Calculated properties

* adsorbate-free Ta(110), surface Ta atom (bonded to H and 10 Ta, and to 2 C of the adsorbate; 0.1 Å above the adsorbate-free surface's top heavy atom; one of 2 alike) beside reacted GaEt3 (split into C2H5Ga (on Ta), C2H5 (on Ta), C2H4 (on Ta) and H (on Ta)), coverage 0.81 per nm²: r²SCAN+rVV10 (remark: other products may be lower) bond length d(Ta-H) 2.13 Å, minimum bond distance r_min(Ta–Ta) 2.82 Å, largest bond length d(Ta–Ta) 3.30 Å, minimum Ta–C bond distance to the adsorbed species 2.34 Å, longest Ta–C bond length to the adsorbate 2.41 Å
* the gas-phase protolysis Ru(MeCp)2 + CH3OH → Ru(CH3O)(MeCp) + MeCpH, MeCpH: 1-methylcyclopentadiene: ωB97M-V//ωB97X-D3(BJ) Eckart transmission coefficient for the highest-energy transition state at 100 °C 1, Eckart transmission coefficient for the highest-energy transition state at 200 °C 1, Eckart transmission coefficient for the highest-energy transition state at 300 °C 1, Eckart transmission coefficient for the highest-energy transition state at 400 °C 1
* otherwise adsorbate-free GaP(110) surface, reaction H* → H(g) (desorption of a radical) at a surface Ga atom, a neighbouring P bears nothing, 1.25 nm² cell: r²SCAN+rVV10 length of the Ga-H bond to be cleaved, before cleavage 1.55 Å
* non-crystalline In–Ga–Zn oxide with [In]:[Ga]:[Zn] = 1:3:6, Zn atom (bonded to 4 O at 1.84 to 2.24 Å), defect-free, quenched sample 8: LAK on r²SCAN geometries (remark: such values missed their lab check; a learned potential made the glass) ⁶⁷Zn quadrupole coupling C_Q (eQV_zz/h) -37.3 MHz
* OH-terminated m-HfO2(-111) (terminal OH: 2.3 nm⁻², bridging OH: 2.3 nm⁻²), C atom (in C8H20N2OTa; bonded to 3 H and C; C-C 1.52 Å; one of 2 alike) of the adsorbed product of the step O-Ta(NtBu)(NEt2)2* + H2O → O-Ta(NtBu)(NEt2)(OH)* + HNEt2 (earlier: Ta(NtBu)(NEt2)3 binds at O-H and loses NEt2 as HNEt2), coverage 0.76 per nm²: PBEsol ΔSCF on r²SCAN+rVV10 geometries (remark: its lab check passed, but had no case like this; the product may have lower forms) C 1s BE (vs. E_vac of the adsorbate-free surface, one-point calibration to experiment) 290.22 eV
* amorphous ZrO2 between TiN(001) electrodes with 5.2 more O per nm², O atom (bonded to 1 H at 0.98 Å, 1 Ti at 2.18 Å and 2 Zr at 2.32 to 2.50 Å; bonded to the added H; 2.0 Å into the amorphous ZrO2 from the electrode's outer plane) at interstitial H (2.0 Å into the amorphous ZrO2 from the electrode's outer plane) in a stack: DFT (r2SCAN) (remark: one small model of the interface) ground-state net Bader charge on the oxygen atom -1.31 e, on-site electron population difference, core-hole state minus ground state, in bands within ~1 eV of E_F 0.00
* gas-phase ligand exchange Ti(N(CH3)2)3Cp + AlCl3 → Ti(N(CH3)2)2CpCl + Al(N(CH3)2)Cl2: ωB97M-V//ωB97X-D3(BJ) (remark: not checked against measurements; the saddle lies below the separated products) activation enthalpy at 298 K relative to the separated reactants on the singlet surface -130.2 kJ mol⁻¹
* monoclinic zirconium(IV) oxide (space group P2_1/c, monoclinic), niobium atom occupying a zirconium lattice site complexed with a strontium atom occupying a zirconium lattice site, charge -2, spin 1/2, about C1 symmetry, nucleus: Zr with 7 O at 1.99 to 2.31 Å, 3.92 Å from the atom with the most spin: hybrid DFT (HSE06) (remark: hardly checked against measurements for such a metal; the isotropic part lacks core polarization) Zr-91 spin-dipolar hyperfine constant A_dip (A∥ = A_iso + 2A_dip) 0.71 MHz
* amorphous Ga-Zn oxide (Ga:Zn = 2:1), O atom (bonded to 2 Ga and 1 Zn; 3.19 Å from the defect) at an O vacancy (charge 0; the missing O was bonded to 2 Ga and 1 Zn; nearest metals Ga at 1.6 Å, Zn at 1.8 Å, Ga at 2.3 Å, Ga at 2.5 Å and Zn at 3.4 Å): DFT (r2SCAN) (remark: such values missed their lab check; a learned potential made the glass) ¹⁷O NMR quadrupolar coupling parameter C_Q 4.50 MHz, asymmetry parameter of the nuclear quadrupole interaction 0.32
* reactant complex of the gas-phase protolysis Cu(hfac)(vtms) + H2O2 → Cu(vtms)(OOH) + Hhfac, singlet; Hhfac: hexafluoroacetylacetone (enol), hfac: hexafluoroacetylacetonate, vtms: vinyltrimethylsilane, SiC5H12: PBE0-D3(BJ)//ωB97X-D3(BJ) (remark: not checked against measurements) 298 K enthalpy referenced to the isolated reactants -31.5 kJ mol⁻¹
* adsorbate-free Pt(111), F atom (in ClF; bonded to Cl) of reacted ClF3 (split into ClF (on Pt) and 2 × F (on Pt)), coverage 0.94 per nm²: r²SCAN+rVV10 (remark: other products may be lower) bond length d(F-Cl) 1.69 Å, Δz above the uppermost heavy atom of the adsorbate-free surface 2.9 Å
* interfacial N dangling bond backed by two Ga and one Al, with H added, in Si3N4 on the polar faces of Al0.25Ga0.75N, 1.0 Å into the Al0.25Ga0.75N from interface 2, the N face, (000-1), of Al0.25Ga0.75N against Si3N4: DFT (r2SCAN) (remark: one site in one model; the defect moves or rebonds away from this site; a lower structure may be missing; not checked against measurements) passivation reaction energy E_r (products minus reactants) using H2 molecules as the reference, with the Fermi level halfway between the Al0.25Ga0.75N band edges -0.95 eV